Computed values

When NaLi3H4Se4 in No. 3 is calculated with PBEsol, the mean distance from Li to its 4 nearest neighbours is 2.624 Å and the mean distance from Na to its 4 nearest neighbours is 2.828 Å. We ran r²SCAN on LiCu2AgO4 in No. 25 and found that its mean distance from Li to its 4 nearest neighbours is 1.974 Å. When LiMgLa2Rh2Si4 in C222 is calculated with r²SCAN, the mean distance from Li to its 4 nearest neighbours is 2.462 Å. We ran PBEsol on Cs4Li3AgTi2Te8 in No. 5 and found that its mean distance from Li to its 4 nearest neighbours is 2.762 Å and its mean distance from Ag to its 4 nearest neighbours is 2.780 Å. We ran PBEsol on K2LiBP2 in No. 12 and found that its mean distance from Li to its 4 nearest neighbours is 2.651 Å. When Na3Li2RuO4 in No. 5 is calculated with HSE06, the mean distance from Li to its 4 nearest neighbours is 2.178 Å and the mean distance from Na to its 4 nearest neighbours is 2.246 Å. We ran HSE06 on Li2Pb2S3 in No. 12 and found that its mean distance from Li to its 4 nearest neighbours is 2.462 Å. When LiAgCuTaTe4 in No. 16 is calculated with PBEsol, the mean distance from Li to its 4 nearest neighbours is 2.733 Å.